Simulation summary

According to r2SCAN, GaNb₃C (Pm-3m, No. 221) has a magnetic moment of 0.27 μB per atom.

According to r2SCAN+rVV10 with HSE06 band edges, SiO₂ (001) (I-42d) on top of hexagonal AlN (10-10) has a valence offset (film less substrate) of -1.05 eV and a conduction offset (film less substrate) of 1.13 eV.

At the r2SCAN+rVV10 level, tetragonal KInTe₂ (100) covered by rhombohedral GeSb₂Te₄ (0001) shows a work of separation of 0.218 J/m², a shortest distance across of 3.68 Å and an interface dipole of 0.0126 eV.

At the HSE06 with r2SCAN's spin-orbit shift level, a bilayer with SrFI on top of PtSe₂ shows a theoretical lower sheet's gap of 1.74 eV and a theoretical upper sheet's gap of 5.42 eV.

At the r2SCAN level, Co₈Mn (I4/mmm, No. 139) shows a largest atomic moment of 3.47 μB, a magnetisation of 2.09 T, a size of the spin polarisation at Fermi level of 52 % and a lead of parallel spins over the best other order of 89 meV per magnetic atom.

At the r2SCAN+rVV10 level, tetragonal CuAlS₂ (101) covered by hexagonal Hf (10-11) (remark: this method failed a lab check: work of separation) shows a work of separation of 2.46 J/m².

At the r2SCAN+rVV10 level, monoclinic La₂SiO₅ (010) covered by tetragonal RuO₂ (110) (remark: this method failed a lab check: work of separation) shows a work of separation of 0.939 J/m².

According to r2SCAN+rVV10 with HSE06 band edges, R-3m KPrO2(0001) on P63/mmc MoTe2(0001) (remark: 4f levels left out) has a valence offset (film less substrate) of 0.292 eV and a conduction offset (film less substrate) of 4.11 eV.

According to r2SCAN+rVV10 with HSE06 band edges, monoclinic SrNb₂O₆ (010) on top of tetragonal MgF₂ (100), fit 2 has a valence offset (film less substrate) of 2.65 eV and a conduction offset (film less substrate) of -2.47 eV.

At the r2SCAN+rVV10 level, hexagonal Mg (0001) covered by hexagonal Ti (0001), fit 4 shows a work of separation of 2.56 J/m², a shortest distance across of 2.77 Å and a contact potential of 0.870 eV.

According to r2SCAN+rVV10, orthorhombic In₄Te₃ (010) covered by cubic ZrMo₂ (111), fit 2 has a shortest distance across of 2.67 Å and an interface dipole of -0.495 eV.

At the r2SCAN+rVV10 with HSE06 band edges level, a cubic Au (100)/cubic LiF (100) Schottky contact, fit 2 (remark: this method failed a lab check: a barrier's change between two metals on one substrate) shows an electron barrier of 6.99 eV and a hole barrier of 4.86 eV.

At the r2SCAN level, AlCa₃Si₃ (Imm2, No. 44) shows a volume of 23.2 Å³ per atom.

According to r2SCAN+rVV10 with HSE06 band edges, single-layer BiOI/Cu (100) (remark: this method failed a lab check: a barrier's change between two contacts, against spectra) has an electron barrier of -0.542 eV and a hole barrier of 2.60 eV.

At the r2SCAN+rVV10 with HSE06 band edges level, a W (110) (Im-3m)/orthorhombic Ba₂ZnAs₂ (010) Schottky contact (remark: this method failed a lab check: a barrier's change between two metals on one substrate) shows an electron barrier of 0.0774 eV and a hole barrier of 1.04 eV.

According to r2SCAN, IrSi/Si (001) has an interface energy of 1.26 J/m².